r2SCAN+rVV10 predicts that the Ag(111)/CdP$_{2}$(100) interface, fit 2 has a shortest nearest-neighbor distance across the interface of 2.55 Å and a potential step due to the interface dipole of 0.344 eV.
r2SCAN+rVV10 predicts that Im-3m Nb(100) on Fd-3m Y2Ti2O7(100) has a shortest nearest-neighbor distance across the interface of 2.06 Å and a potential step due to the interface dipole of -0.876 eV.